* rhombohedral InCrO<sub>2</sub> (R-3m): r2SCAN+U net spin moment 0.00 μB/atom
* tetragonal KFeVO<sub>4</sub> (I-4): DFT-PBE net spin moment 0.57 μB/atom
* monoclinic gallium(III) phosphate (Pc): DFT-PBE net spin moment 0.00 μB/atom
* tetragonal Li<sub>6</sub>MgSiH<sub>4</sub> (I4/mmm): DFT-r2SCAN net spin moment 0.00 μB/atom
* WO(PO4) (Pnma): r2SCAN+rVV10 (remark: the magnetic order is undecided) net spin moment 0.14 μB/atom
* monoclinic Mn<sub>3</sub>Br<sub>8</sub> (C2/m): r2SCAN+rVV10 (remark: the magnetic order is undecided) net spin moment 0.00 μB/atom
* orthorhombic indium monochloride (Pnma): DFT-PBE net spin moment 0.00 μB/atom
* tetragonal Ca<sub>7</sub>Fe<sub>2</sub>O<sub>10</sub> (I4/mmm): r2SCAN+U net spin moment 0.00 μB/atom
* tetragonal Cs<sub>2</sub>CdTl<sub>7</sub> (P4mm): DFT-r2SCAN net spin moment 0.00 μB/atom
* Cs2PdAs2 (Cmcm): r2SCAN+rVV10 net spin moment 0.16 μB/atom
* tetragonal Ac<sub>2</sub>NiO<sub>4</sub> (P4/nmm): r2SCAN+U+rVV10 net spin moment 0.00 μB/atom
* trigonal Cr<sub>2</sub>SbO<sub>6</sub> (P-31c): DFT-PBE net spin moment 0.56 μB/atom
* orthorhombic Ge<sub>2</sub>VO<sub>6</sub> (Pmn2<sub>1</sub>): r2SCAN+U net spin moment 0.00 μB/atom
* Ta2WC (P63/mmc): DFT-PBE net spin moment 0.00 μB/atom
* tetragonal Y<sub>2</sub>ZnGe (I-4m2): BEEF-vdW net spin moment 0.13 μB/atom
* TmAu3 (C2/m): DFT-PBE (remark: 4f moments left out) net spin moment 0.00 μB/atom